Calculated properties

We ran HSE06 on CsAuI<sub>2</sub>Br (I4/mmm, no. 139) and found that its calculated least direct gap is 0.79 eV.